[r2SCAN+rVV10] MgCp2 adsorbed on bare Pt(111), coverage 0.94 per nm², intact (remark: partly dissociated, with a bond stretched by over 18%): maximum adsorption-induced Mg–C bond length change = 2.118 Å, largest adsorption-induced change in C-C bond length = 0.090 Å, maximum adsorption-induced C–H bond length change = 0.017 Å